Computed values

HfZrO4 (space group P-4m2), Ti substituting for Zr, 1 in 4; GGA-PBEsol; energy of substitution 1.35 eV
SiS$_2$ (silicon disulfide) (space group P2$_1$/c, no. 14); PBE+D3; directionally averaged hole effective mass (harmonic mean) 1.379 mₑ
Pb3GeTeSe3 (space group Cm), Cl substituting for Se (6-fold site), 8.33% Cl; GGA-PBE; unit cell dimension a 8.996 Å; b-axis length 8.921 Å; unit cell dimension c 6.179 Å; doped-site bond distance d$_{avg}$, averaged over the 6 nearest neighbours 3.249 Å; change in average atomic volume 0.185 %
NaLaAg2Zn2 (space group Cm), (010) surface, 4.7 Å film; GGA-PBE; calculated band-gap energy 0.00 eV